Compound	Symmetry	Theory	Calculated energy band gap [eV]
Be2O3Zn	Cmc21, #36	HSEsol	5.82
B2HfO6Sr	R-3, #148	DFT-HSE06	7.04
ordered Ge0.5Si0.5O2	P3121, #152	DFT-HSE06	6.55
BiO3Rb3	P213, #198	DFT-HSE06	4.39